Relaxed structures from a DFT study of these cases:
- S on N's site with added H near the interface of SiO2 on the polar faces of GaN
- S on N's site near the interface of SiO2 on the polar faces of GaN

They can include metastable forms and reference structures, such as a clean host or a free molecule. Learned potentials proposed many of the starting structures, and made any amorphous part.

A periodic cell (Ga79H7N74O73SSi33), relaxed in r2SCAN:
267
Lattice="11.4786 0 0 -0.4415 11.4701 0 0.483 -0.349 25.1699" pbc="T T T"
N 2.297 8.845 0.397
N 8.458 7.199 0.477
N 4.593 11.098 0.545
N 5.409 8.017 0.625
N 9.387 4.177 0.653
N 6.246 4.872 0.733
N 3.215 5.735 0.657
N 0.117 6.474 0.659
N 1.878 0.454 0.808
N 1.006 3.458 0.79
N 10.708 9.558 0.782
N 7.729 10.35 0.804
N 10.323 1.173 0.85
N 7.19 1.921 0.874
N 4.112 2.717 0.946
Ga 8.025 5.429 1.212
Ga 1.873 7.061 1.223
Ga 10.26 7.732 1.206
Ga 4.066 9.339 1.178
Ga 6.754 0.092 1.324
Ga 3.713 0.862 1.281
Ga 11.131 4.737 1.309
Ga 4.983 6.217 1.304
Ga 7.192 8.548 1.278
Ga 1.023 10.083 1.286
Ga 8.991 2.417 1.362
Ga 2.751 4.002 1.371
Ga 0.563 1.699 1.463
Ga 5.877 3.176 1.511
Ga 9.459 10.882 1.46
N 8.077 5.495 3.21
N 4.96 6.275 3.244
N 1.892 7.041 3.208
N 10.264 7.775 3.193
N 7.18 8.532 3.23
N 4.088 9.31 3.179
N 1.019 10.059 3.244
N 6.75 0.087 3.285
N 3.667 0.855 3.264
N 8.979 2.419 3.315
N 2.744 3.987 3.305
N 11.157 4.722 3.266
N 0.589 1.674 3.383
N 9.42 10.837 3.382
N 5.861 3.169 3.471
Ga 6.304 5.053 3.838
Ga 1.904 0.356 3.937
Ga 7.256 1.829 3.903
Ga 3.989 2.641 3.887
Ga 9.402 4.213 3.885
Ga 3.203 5.773 3.918
Ga 0.119 6.52 3.878
Ga 8.522 7.29 3.863
Ga 5.409 8.054 3.9
Ga 2.347 8.807 3.903
Ga 10.747 9.534 3.923
Ga 7.641 10.298 3.945
Ga 4.541 11.065 3.926
Ga 10.306 1.152 4
Ga 0.991 3.47 3.97
N 9.401 4.209 5.84
N 6.278 5.007 5.816
N 8.516 7.302 5.828
N 1.897 0.371 5.886
N 10.294 1.154 5.944
N 7.216 1.88 5.867
N 4.026 2.663 5.865
Ga 5.835 3.158 5.893
N 1.003 3.454 5.902
N 3.229 5.754 5.867
N 0.122 6.513 5.855
N 5.435 8.029 5.873
N 2.357 8.817 5.859
N 10.752 9.549 5.873
N 7.639 10.318 5.899
N 4.554 11.082 5.884
Ga 8.072 5.503 6.279
Ga 3.651 0.859 6.547
Ga 8.96 2.437 6.532
Ga 2.749 3.995 6.547
Ga 11.164 4.726 6.523
Ga 1.904 7.038 6.499
Ga 10.279 7.793 6.53
Ga 9.422 10.808 6.54
Ga 6.753 0.112 6.563
Ga 0.605 1.66 6.56
Ga 4.97 6.268 6.581
Ga 7.187 8.549 6.569
Ga 4.117 9.299 6.564
Ga 1.025 10.069 6.564
H 6.027 3.631 7.813
N 1.91 7.054 8.42
N 6.767 0.173 8.504
N 3.653 0.888 8.485
N 0.62 1.662 8.516
N 8.946 2.406 8.462
N 2.742 4.002 8.486
N 11.193 4.699 8.471
N 4.942 6.286 8.548
N 10.29 7.83 8.488
N 7.186 8.609 8.533
N 4.142 9.314 8.508
N 1.047 10.092 8.527
N 9.451 10.793 8.489
S 7.995 5.502 8.56
N 5.834 3.258 8.738
Ga 10.304 1.124 9.04
Ga 0.159 6.529 9.032
Ga 3.998 2.679 9.105
Ga 1.923 0.378 9.238
Ga 7.204 1.928 9.206
Ga 1.023 3.438 9.209
Ga 3.162 5.792 9.193
Ga 2.376 8.805 9.182
Ga 10.805 9.567 9.23
Ga 7.67 10.39 9.178
Ga 4.552 11.102 9.169
Ga 9.574 4.035 9.251
Ga 8.578 7.56 9.335
Ga 5.439 8.064 9.284
Ga 5.965 5.025 9.562
N 10.244 1.183 10.918
N 0.228 6.512 10.894
N 4 2.743 10.985
N 7.154 1.965 11.131
N 9.396 4.189 11.145
N 3.249 5.758 11.113
N 2.4 8.797 11.087
N 7.751 10.37 11.121
N 4.563 11.149 11.096
N 0.924 3.423 11.226
N 5.505 8.037 11.243
N 1.934 0.395 11.282
N 8.548 7.301 11.257
N 10.812 9.495 11.259
N 6.193 4.957 11.453
Ga 6.784 0.142 11.711
Ga 0.453 1.558 11.74
Ga 11.154 4.847 11.677
Ga 10.399 7.614 11.747
Ga 9.548 10.897 11.719
Ga 3.765 0.997 11.754
Ga 8.938 2.393 11.75
Ga 5.724 3.08 11.839
Ga 2.743 4 11.826
Ga 8.042 5.464 11.825
Ga 1.926 7.034 11.789
Ga 7.236 8.638 11.932
Ga 1.148 10.011 11.927
Ga 4.126 9.364 11.964
Ga 4.889 6.348 12.07
O 10.687 6.038 13.123
O 10.954 0.326 13.225
O 4.893 2.059 13.264
H 1.722 6.9 13.298
H 2.737 3.98 13.352
O 6.75 -0.032 13.48
O 8.987 2.034 13.515
O 8.229 5.312 13.606
O 7.433 9.004 13.707
O 1.398 9.753 13.703
O 4.77 6.411 13.887
Si 9.849 0.935 14.32
Si 9.644 5.59 14.304
Si 7.09 10.416 14.436
O 8.518 11.146 14.847
Si 4.971 2.445 14.861
O 6.072 3.656 14.918
O 3.093 8.098 15.05
Si 2.353 9.533 14.971
O 3.505 10.691 15.007
O 10.156 4.268 15.051
Si 3.895 6.711 15.211
O 9.634 6.855 15.316
O 3.518 2.937 15.366
O 2.799 5.507 15.41
O 10.619 1.683 15.531
O 6.08 10.263 15.71
O 5.435 1.222 15.795
O 0.994 3.511 15.761
Si 10.909 3.208 16.005
Si 2.505 4.03 15.992
Si 4.72 11.101 15.999
O 7.373 5.862 16.065
Si 6.785 4.334 16.208
O 1.493 9.67 16.327
Si 8.52 6.965 16.47
O 4.773 6.811 16.615
O 8.166 8.537 16.693
O 7.913 3.315 16.753
O 10.457 9.923 16.882
O 5.632 4.46 17.347
O 10.359 3.348 17.542
Si 0.455 9.648 17.524
Si 8.984 9.681 17.515
O 4.238 10.825 17.519
O 2.674 4.08 17.578
O 8.05 10.986 17.726
Si 5.269 5.946 17.911
O 9.117 6.485 17.898
Si 8.823 3.213 18.099
O 0.501 8.208 18.299
O 0.86 10.836 18.57
O 6.603 6.446 18.734
O 8.569 1.832 18.882
Si 4.854 -0.136 19.04
Si 7.977 0.339 19.04
Si 2.747 4.877 18.96
O 4.073 5.814 18.988
O 9.359 9.226 19.036
O 8.36 4.378 19.14
Si 8.137 5.985 19.091
O 6.388 0.337 19.203
O 1.456 5.832 19.171
O 3.944 1.19 19.291
Si 0.986 7.328 19.57
O 2.853 3.69 20.035
O 4.007 10.083 20.017
Si 1.16 -0.111 20.1
O 2.261 8.069 20.23
O 1.614 1.425 20.337
Si 3.092 2.124 20.317
Si 9.411 10.125 20.389
O 8.114 11.084 20.381
O 8.598 6.642 20.485
O 10.663 11.137 20.538
O 11.239 7.147 20.639
Si 2.854 9.399 20.933
O 1.658 10.479 21.075
Si 9.786 7.38 21.296
O 9.49 8.961 21.496
O 3.951 2.202 21.685
O 5.368 0.044 22.289
O 3.249 8.951 22.456
Si 4.837 1.465 22.791
O 9.697 6.753 22.82
O 5.753 8.938 23.318
O 4.932 4.461 23.467
O 11.074 4.558 23.486
O 2.331 5.03 23.497
O 1.126 7.631 23.46
O 6.045 2.222 23.581
O 9.774 2.205 23.583
O 8.368 4.399 23.602
O 6.985 6.539 23.615
O 1.131 1.184 23.676
O 4.283 6.901 23.741
Si 2.28 8.694 23.747
Ga 5.607 10.67 23.717
O 7.79 -0.259 23.777
O 8.309 8.62 23.806
O 9.917 10.633 23.776
O 3.712 0.989 23.934
Ga 6.61 3.992 23.935
Ga 0.762 5.882 23.864
Si 8.537 7.037 23.909
O 1.605 10.18 23.851
Ga 10.868 0.872 24.043
Si 9.8 3.748 23.997
Si 3.778 5.376 24.028
Si 5.744 7.548 24.02
Si 2.304 0.258 24.218
Si 8.453 10.156 24.203
H 1.491 3.046 24.937
H 11.14 9.337 24.936
H 7.615 1.555 25.017
H 4.711 2.401 25.102

A periodic cell (Ga79H7N74O73SSi33, charge +1, net moment 1 μB), relaxed in r2SCAN:
267
Lattice="11.4786 0 0 -0.4415 11.4701 0 0.483 -0.349 25.1699" pbc="T T T"
N 2.302 8.852 0.424
N 8.459 7.206 0.498
N 4.594 11.115 0.586
N 9.384 4.183 0.685
N 6.247 4.887 0.731
N 3.218 5.737 0.694
N 0.121 6.485 0.688
N 5.409 8.02 0.66
N 1.89 0.464 0.837
N 1.016 3.467 0.827
N 10.711 9.569 0.809
N 7.725 10.363 0.829
N 10.321 1.186 0.885
N 7.197 1.923 0.868
N 4.105 2.724 0.946
Ga 8.015 5.434 1.236
Ga 1.879 7.067 1.242
Ga 10.26 7.74 1.218
Ga 4.071 9.352 1.197
Ga 3.719 0.883 1.329
Ga 11.134 4.743 1.322
Ga 4.99 6.214 1.335
Ga 7.193 8.559 1.292
Ga 1.03 10.094 1.301
Ga 6.756 0.113 1.362
Ga 8.978 2.423 1.397
Ga 2.765 4.001 1.418
Ga 0.566 1.706 1.483
Ga 5.877 3.179 1.484
Ga 9.457 10.892 1.478
N 8.062 5.497 3.246
N 1.895 7.05 3.236
N 10.264 7.783 3.215
N 4.091 9.319 3.209
N 6.75 0.119 3.329
N 3.679 0.89 3.32
N 11.168 4.726 3.285
N 4.971 6.271 3.279
N 7.18 8.548 3.252
N 1.024 10.073 3.27
N 0.584 1.679 3.409
N 8.952 2.422 3.356
N 5.866 3.179 3.403
N 2.773 3.979 3.357
N 9.419 10.844 3.407
Ga 1.914 0.378 3.949
Ga 9.403 4.218 3.881
Ga 6.282 4.992 3.895
Ga 3.21 5.775 3.93
Ga 0.12 6.524 3.88
Ga 8.514 7.292 3.864
Ga 5.412 8.053 3.903
Ga 2.349 8.817 3.914
Ga 10.748 9.544 3.929
Ga 4.544 11.079 3.943
Ga 10.291 1.167 4.009
Ga 7.191 1.897 3.979
Ga 4.085 2.676 3.984
Ga 1.008 3.473 3.979
Ga 7.635 10.321 3.953
N 9.421 4.221 5.838
N 6.259 5.009 5.846
N 8.517 7.313 5.839
N 1.899 0.38 5.911
N 7.174 1.897 5.921
N 4.087 2.689 5.945
N 1.01 3.456 5.919
N 3.222 5.763 5.888
N 0.122 6.52 5.87
N 5.431 8.047 5.894
N 2.354 8.825 5.887
N 10.754 9.558 5.892
N 7.639 10.323 5.921
N 4.548 11.083 5.918
N 10.291 1.161 5.966
Ga 8.061 5.502 6.249
Ga 3.656 0.887 6.544
Ga 8.938 2.446 6.525
Ga 5.868 3.215 6.542
Ga 2.762 3.988 6.545
Ga 11.168 4.727 6.512
Ga 1.901 7.039 6.495
Ga 10.277 7.796 6.521
Ga 9.42 10.815 6.536
Ga 6.754 0.123 6.558
Ga 0.601 1.668 6.557
Ga 4.973 6.274 6.557
Ga 7.19 8.552 6.559
Ga 4.114 9.308 6.565
Ga 1.023 10.081 6.562
H 7.608 3.767 7.42
N 1.903 7.048 8.43
N 6.758 0.157 8.527
N 3.641 0.873 8.504
N 0.623 1.655 8.527
N 8.954 2.382 8.484
N 5.795 3.191 8.527
N 2.736 4 8.498
N 11.195 4.691 8.473
N 4.94 6.277 8.542
N 10.294 7.829 8.492
N 7.186 8.607 8.544
N 4.136 9.305 8.549
N 1.037 10.091 8.549
N 9.444 10.783 8.499
S 8.024 5.526 8.56
Ga 10.307 1.113 9.034
Ga 0.149 6.515 9.021
Ga 4.013 2.675 9.082
Ga 2.344 8.79 9.143
Ga 4.549 11.119 9.134
Ga 1.919 0.381 9.236
Ga 7.161 1.947 9.163
Ga 1.024 3.435 9.199
Ga 9.577 4.023 9.236
Ga 3.162 5.781 9.181
Ga 5.46 8.024 9.224
Ga 10.792 9.561 9.222
Ga 7.665 10.391 9.182
Ga 8.587 7.566 9.33
Ga 5.977 4.902 9.386
N 10.243 1.173 10.914
N 0.222 6.512 10.885
N 3.991 2.744 10.969
N 7.13 1.956 11.11
N 9.39 4.178 11.132
N 3.228 5.76 11.107
N 2.38 8.793 11.094
N 7.746 10.365 11.135
N 4.542 11.145 11.122
N 0.914 3.419 11.23
N 8.53 7.303 11.25
N 5.49 8.042 11.249
N 1.935 0.398 11.296
N 6.186 4.937 11.33
N 10.804 9.482 11.266
Ga 4.13 9.336 11.499
Ga 6.802 0.153 11.73
Ga 0.443 1.56 11.735
Ga 8.926 2.386 11.722
Ga 11.14 4.84 11.667
Ga 10.384 7.593 11.748
Ga 9.547 10.897 11.714
Ga 3.748 1.031 11.767
Ga 5.713 3.085 11.802
Ga 2.731 3.993 11.815
Ga 8.021 5.447 11.773
Ga 1.901 6.999 11.797
Ga 7.257 8.633 11.947
Ga 1.108 10.03 11.933
Ga 4.892 6.278 12.017
O 10.647 6.052 13.093
O 10.964 0.322 13.212
O 4.874 2.027 13.237
H 2.759 3.96 13.338
H 1.687 6.936 13.305
O 6.657 -0.16 13.47
O 8.928 1.966 13.474
O 8.187 5.315 13.557
O 7.392 8.937 13.73
O 1.472 9.768 13.673
O 4.796 6.392 13.827
Si 9.831 0.914 14.296
Si 9.599 5.581 14.27
Si 7.072 10.362 14.448
Si 4.951 2.429 14.844
O 8.509 11.105 14.783
O 6.052 3.642 14.878
O 3.151 8.088 14.934
O 10.127 4.237 14.964
Si 2.385 9.512 14.965
O 3.552 10.656 14.96
Si 3.921 6.686 15.16
O 3.497 2.919 15.342
O 2.812 5.493 15.343
O 9.618 6.832 15.291
O 10.594 1.678 15.495
O 0.972 3.52 15.692
O 6.094 10.25 15.745
O 5.431 1.208 15.771
Si 10.889 3.21 15.956
Si 2.486 4.03 15.954
O 7.366 5.846 16.03
Si 4.727 11.089 16.002
Si 6.77 4.321 16.175
O 1.529 9.606 16.315
Si 8.51 6.951 16.454
O 4.779 6.801 16.566
O 7.896 3.3 16.712
O 8.179 8.529 16.666
O 10.491 9.881 16.855
O 5.61 4.45 17.303
O 10.341 3.365 17.486
O 2.625 4.103 17.537
Si 0.482 9.609 17.52
Si 9.016 9.659 17.498
O 4.201 10.811 17.5
O 8.101 10.98 17.685
Si 5.261 5.938 17.877
O 9.11 6.471 17.876
Si 8.809 3.207 18.061
O 0.52 8.176 18.295
O 0.887 10.808 18.549
O 6.597 6.433 18.696
O 8.568 1.822 18.834
Si 2.736 4.868 18.939
O 4.056 5.817 18.939
Si 4.861 -0.166 19.03
Si 7.997 0.321 18.997
O 9.377 9.205 19.017
O 6.405 0.287 19.136
O 8.343 4.365 19.104
Si 8.13 5.974 19.074
O 1.447 5.809 19.196
O 3.972 1.17 19.287
Si 0.987 7.31 19.588
O 2.882 3.666 19.986
O 4.019 10.056 20.009
Si 1.178 -0.131 20.082
O 2.266 8.051 20.238
O 1.629 1.407 20.306
Si 3.109 2.105 20.302
O 8.129 11.079 20.343
Si 9.419 10.111 20.371
O 8.595 6.627 20.466
O 10.679 11.112 20.509
O 11.229 7.149 20.645
Si 2.864 9.382 20.938
O 1.671 10.467 21.066
Si 9.771 7.372 21.296
O 9.466 8.954 21.485
O 3.953 2.196 21.676
O 5.365 0.04 22.303
O 3.251 8.94 22.463
Si 4.841 1.47 22.792
O 9.677 6.752 22.819
O 5.74 8.952 23.371
O 4.926 4.466 23.487
O 11.072 4.575 23.523
O 2.33 5.033 23.532
O 1.126 7.642 23.487
O 6.054 2.232 23.566
O 9.778 2.215 23.609
O 8.371 4.413 23.621
O 6.978 6.552 23.635
O 1.133 1.189 23.714
Ga 5.607 10.69 23.746
O 7.793 -0.253 23.787
O 4.277 6.906 23.778
O 8.316 8.627 23.829
Si 2.289 8.698 23.763
O 9.921 10.641 23.807
O 3.716 1.005 23.94
Ga 6.61 4.001 23.939
Ga 0.766 5.893 23.89
Si 8.532 7.041 23.924
O 1.629 10.191 23.871
Si 9.798 3.758 24.025
Ga 10.868 0.883 24.074
Si 3.778 5.377 24.062
Si 5.738 7.555 24.055
Si 2.317 0.27 24.242
Si 8.452 10.165 24.224
H 7.648 1.535 25.011
H 1.515 3.057 24.973
H 11.141 9.35 24.962
H 4.659 2.398 25.1

A periodic cell (Ga79H7N74O73SSi33, charge +1, net moment 1 μB), relaxed in r2SCAN:
267
Lattice="11.4786 0 0 -0.4415 11.4701 0 0.483 -0.349 25.1699" pbc="T T T"
N 2.306 8.83 0.409
N 8.464 7.179 0.489
N 5.415 7.998 0.642
N 4.597 11.089 0.557
N 9.388 4.166 0.668
N 6.253 4.866 0.718
N 3.224 5.723 0.677
N 0.124 6.464 0.678
N 1.89 0.444 0.814
N 1.013 3.45 0.807
N 10.715 9.543 0.796
N 7.732 10.337 0.816
N 10.328 1.162 0.864
N 7.202 1.902 0.853
N 4.107 2.705 0.929
Ga 8.02 5.411 1.23
Ga 1.882 7.047 1.23
Ga 10.262 7.717 1.212
Ga 4.076 9.328 1.18
Ga 6.76 0.086 1.331
Ga 3.722 0.858 1.294
Ga 11.133 4.724 1.317
Ga 4.996 6.194 1.323
Ga 7.2 8.533 1.28
Ga 1.033 10.073 1.283
Ga 8.989 2.404 1.372
Ga 2.761 3.987 1.388
Ga 0.57 1.687 1.464
Ga 5.881 3.159 1.469
Ga 9.463 10.87 1.461
N 8.06 5.47 3.239
N 1.896 7.029 3.225
N 10.261 7.757 3.209
N 7.187 8.517 3.24
N 4.095 9.294 3.193
N 6.755 0.081 3.294
N 3.678 0.854 3.279
N 8.973 2.406 3.326
N 2.762 3.969 3.325
N 11.159 4.707 3.281
N 4.977 6.245 3.27
N 1.024 10.048 3.253
N 0.592 1.66 3.39
N 5.868 3.148 3.392
N 9.425 10.822 3.39
Ga 1.916 0.353 3.929
Ga 7.219 1.853 3.918
Ga 4.058 2.645 3.916
Ga 9.397 4.198 3.887
Ga 6.285 4.968 3.891
Ga 3.213 5.756 3.917
Ga 0.121 6.503 3.874
Ga 8.514 7.26 3.867
Ga 5.417 8.031 3.893
Ga 2.352 8.797 3.9
Ga 10.75 9.519 3.917
Ga 7.642 10.29 3.934
Ga 4.548 11.058 3.919
Ga 10.302 1.144 3.989
Ga 1.005 3.456 3.965
N 7.227 1.848 5.848
N 8.509 7.27 5.846
N 1.896 0.355 5.891
N 10.304 1.136 5.946
N 4.035 2.652 5.86
N 1 3.446 5.907
N 9.394 4.198 5.856
N 6.258 4.945 5.858
N 3.23 5.75 5.878
N 0.121 6.499 5.864
N 5.437 8.023 5.883
N 2.357 8.808 5.873
N 10.753 9.528 5.881
N 7.651 10.289 5.901
N 4.555 11.072 5.896
Ga 5.845 3.094 6.331
Ga 8.042 5.47 6.293
Ga 6.771 0.093 6.533
Ga 3.648 0.866 6.525
Ga 0.608 1.652 6.541
Ga 8.955 2.413 6.503
Ga 2.76 3.976 6.519
Ga 11.156 4.71 6.512
Ga 1.902 7.024 6.486
Ga 10.272 7.77 6.518
Ga 4.118 9.295 6.548
Ga 1.021 10.06 6.549
Ga 9.427 10.794 6.522
Ga 4.983 6.25 6.565
Ga 7.194 8.527 6.555
N 5.826 2.839 8.242
N 8.961 2.388 8.449
N 1.886 7.057 8.422
N 6.786 0.083 8.503
N 3.634 0.894 8.486
N 0.63 1.661 8.511
H 6.13 3.786 8.472
N 2.749 4.014 8.475
N 11.179 4.69 8.475
N 4.9 6.399 8.54
N 10.279 7.813 8.49
N 7.203 8.581 8.544
N 4.119 9.348 8.529
N 1.03 10.092 8.535
N 9.457 10.784 8.486
S 7.904 5.452 8.599
Ga 10.315 1.122 9.014
Ga 0.142 6.514 9.018
Ga 7.222 1.85 9.129
Ga 4.057 2.709 9.05
Ga 2.342 8.802 9.131
Ga 4.549 11.148 9.107
Ga 1.923 0.386 9.218
Ga 1.03 3.441 9.183
Ga 9.545 4.036 9.234
Ga 3.151 5.803 9.171
Ga 5.45 8.108 9.22
Ga 10.789 9.553 9.212
Ga 7.695 10.353 9.173
Ga 8.576 7.495 9.318
Ga 5.789 5.169 9.734
N 10.254 1.195 10.898
N 4.029 2.774 10.942
N 0.237 6.529 10.885
N 7.141 1.987 11.075
N 9.398 4.204 11.144
N 3.265 5.794 11.116
N 2.389 8.819 11.083
N 7.761 10.385 11.126
N 4.554 11.18 11.097
N 0.937 3.442 11.219
N 1.946 0.418 11.283
N 8.544 7.31 11.256
N 5.492 8.084 11.268
N 10.814 9.5 11.258
Ga 4.133 9.383 11.496
N 6.201 5.047 11.616
Ga 6.812 0.178 11.713
Ga 3.763 1.063 11.737
Ga 0.456 1.583 11.716
Ga 8.937 2.406 11.712
Ga 11.156 4.858 11.667
Ga 10.398 7.617 11.744
Ga 9.559 10.919 11.704
Ga 5.737 3.134 11.807
Ga 2.76 4.015 11.799
Ga 1.914 7.028 11.79
Ga 8.068 5.481 11.874
Ga 7.274 8.656 11.94
Ga 1.116 10.053 11.925
Ga 4.863 6.375 12.168
O 10.691 6.082 13.111
O 10.96 0.34 13.205
O 4.907 2.06 13.225
H 2.803 3.978 13.325
H 1.74 6.968 13.304
O 6.652 -0.177 13.445
O 8.927 1.985 13.465
O 8.273 5.298 13.643
O 7.427 8.942 13.725
O 1.48 9.768 13.664
O 4.728 6.568 13.948
Si 9.827 0.931 14.291
Si 9.688 5.601 14.323
Si 7.077 10.364 14.436
Si 4.983 2.445 14.836
O 8.498 11.128 14.778
O 6.064 3.673 14.892
O 3.569 10.635 14.944
O 10.245 4.266 15.006
Si 2.336 9.562 15.003
O 2.975 8.088 15.147
O 3.528 2.916 15.346
Si 3.834 6.733 15.287
O 9.66 6.847 15.348
O 2.792 5.474 15.395
O 10.582 1.68 15.501
O 5.461 1.207 15.74
O 6.096 10.243 15.729
O 1.021 3.438 15.784
Si 10.923 3.189 16
Si 2.518 3.999 16.005
O 7.349 5.895 16.048
Si 4.736 11.093 15.986
Si 6.776 4.362 16.188
O 1.46 9.826 16.316
Si 8.514 6.97 16.477
O 7.918 3.351 16.716
O 4.715 6.821 16.676
O 8.166 8.542 16.685
O 10.437 9.942 16.869
O 5.619 4.47 17.323
O 10.35 3.341 17.521
Si 0.433 9.694 17.529
Si 8.974 9.688 17.519
O 4.203 10.848 17.488
O 2.704 4.077 17.583
O 8.025 10.983 17.709
Si 5.251 5.933 17.946
O 9.1 6.484 17.903
Si 8.809 3.216 18.077
O 0.524 8.23 18.251
O 0.809 10.861 18.599
O 6.593 6.434 18.745
O 8.539 1.83 18.84
Si 4.817 -0.121 19.022
Si 7.947 0.339 19.021
Si 2.727 4.869 18.976
O 4.074 5.776 19.036
O 9.364 9.243 19.035
O 8.351 4.369 19.127
O 1.441 5.842 19.132
Si 8.127 5.976 19.101
O 6.355 0.343 19.17
O 3.904 1.203 19.265
Si 0.978 7.342 19.538
O 2.786 3.679 20.048
O 3.969 10.1 19.995
Si 1.128 -0.116 20.142
O 2.262 8.062 20.201
Si 3.071 2.12 20.329
O 1.603 1.408 20.393
Si 9.382 10.133 20.399
O 8.081 11.088 20.362
O 8.595 6.628 20.491
O 11.223 7.185 20.602
O 10.629 11.145 20.58
Si 2.839 9.389 20.925
O 1.622 10.442 21.088
Si 9.778 7.385 21.294
O 9.444 8.959 21.495
O 3.979 2.2 21.663
O 5.374 0.03 22.288
O 3.249 8.927 22.439
Si 4.851 1.459 22.781
O 9.707 6.752 22.816
O 5.747 8.927 23.342
O 4.933 4.45 23.474
O 11.081 4.551 23.505
O 2.335 5.013 23.521
O 1.135 7.618 23.47
O 6.062 2.217 23.562
O 9.777 2.195 23.599
O 8.382 4.404 23.605
O 6.986 6.526 23.619
O 1.133 1.165 23.689
Si 2.296 8.676 23.745
Ga 5.612 10.664 23.721
O 7.799 -0.28 23.774
O 4.283 6.89 23.759
O 8.313 8.598 23.827
O 9.924 10.614 23.794
O 3.715 0.989 23.918
Ga 6.619 3.99 23.926
Ga 0.77 5.871 23.88
Si 8.543 7.012 23.913
O 1.632 10.167 23.86
Si 9.805 3.74 24.01
Si 3.783 5.362 24.046
Si 5.748 7.533 24.035
Ga 10.869 0.858 24.052
Si 2.317 0.249 24.221
Si 8.457 10.136 24.212
H 11.143 9.32 24.949
H 7.651 1.52 24.996
H 1.502 3.043 24.953
H 4.67 2.386 25.084
